Q: What does DFT (LDA) give for the WMo2Si6 (001) surface (space group C222) (13.1 Å film)?
A: The WF is 4.5 eV.

Task: estimate the PBE+D3 result for the (10-10) surface of AuCuSn2 (space group P-3m1) (7.3 Å film).
Answer: WF 4.1 eV

Task: estimate the DFT-PBE result for a slab model of the (110) surface of W (about 11 Å thick).
Answer: WF 4.8 eV

Task: estimate the DFT-PBEsol result for the TaWN2 (100) surface (space group Pmn2_1) (9.2 Å film).
Answer: WF 3.9 eV

Task: estimate the vdW-DF result for the L12-ordered Fe3Pd (111) surface (4.2 Å film).
Answer: WF 4.6 eV

Q: What does optB88-vdW give for the Pd2PtCo3O6 (100) surface (space group C2/m) (12.7 Å film)?
A: The WF is 5.5 eV.

As measured, MoSi2 (I4/mmm) has a work function of 4.5 eV.
Task: estimate the DFT-PBE result for the beta-MoSi2 (0001) surface (space group P6_222) (4.4 Å film).
Answer: WF 4.2 eV

Task: estimate the MS2 result for the L12 TaCo3 (111) surface (space group Pm-3m) (10.4 Å film).
Answer: WF 5.1 eV

Q: What does DFT-PBEsol give for the HfTiGe2Si2 (100) surface (space group C2) (4.4 Å film)?
A: The WF is 4.2 eV.

As measured, ZrN (Fm-3m) has a work function of 3.9 eV.
Q: What does DFT-PBEsol give for the ZrN (10-10) surface (space group P6_3/mmc) (5.5 Å film)?
A: The WF is 3.5 eV.

Q: What does RPBE give for a 2D sheet of NbWS4 (space group Cm) (2 layers)?
A: The WF is 5.8 eV.

Task: estimate the DFT (r2SCAN) result for the Mo2CSi (100) surface (space group Pmn2_1) (8.9 Å film).
Answer: WF 4.4 eV

Task: estimate the rSCAN result for a (11-20) film of CdZn (about 9 Å thick, with In for the outermost Cd) (remark: doubtful).
Answer: WF 4.3 eV

Q: What does DFT-PBE give for the ordered Hf0.5Zr0.5O2 (100) surface (space group Cmmm) (3.5 Å film)?
A: The WF is 5.8 eV.

Q: What does r2SCAN+rVV10 give for a 2D sheet of TiSnSe4 (space group C2/m) (2 layers)?
A: The WF is 5.9 eV.

Task: estimate the DFT (r2SCAN) result for a sheet of TbLaTe6 (space group Amm2) (2 layers) (remark: not the ground state; doubtful).
Answer: WF 5.0 eV

Task: estimate the DFT (r2SCAN) result for the fluorite-type TiH2 (110) surface (4.7 Å film).
Answer: WF 3.2 eV

Q: What does DFT-PBEsol give for the ordered Hf0.5Zr0.5C (110) surface (space group P4/mmm) (7.0 Å film)?
A: The WF is 3.9 eV.

Q: What does revPBE+D3(BJ) give for indium replacing tin (next to 2 S and 4 Se) in a sheet of Sn2GeSSe5 (16.7% In) (remark: doubtful)?
A: The WF is 5.8 eV.

Task: estimate the DFT (LDA) result for the half-Heusler ScAuSn (110) surface (space group F-43m) (11.5 Å film).
Answer: WF 4.1 eV

Task: estimate the DFT (LDA) result for the TaNiAl2 (100) surface (space group I-4m2) (7.5 Å film).
Answer: WF 4.3 eV

Q: What does PBE+D3 give for the AgCuZn2 (110) surface (space group P4/mmm) (4.3 Å film)?
A: The WF is 4.3 eV.

Q: What does AM05 give for the (010) surface of CoCuSi2 (space group Pmc21) (11.3 Å film)?
A: The WF is 3.9 eV.

Task: estimate the optB88-vdW result for a 2D sheet of TaWS4.
Answer: WF 6.0 eV